r2SCAN+rVV10 gives the (10-11) surface of Li8As2Se (space group R-3m) a surface energy of 0.53 J/m^2.

r2SCAN gives a (110) slab of Ca3 Ga2 Ge4 O14 (space group #5) a surface energy of 1.17 J/m^2.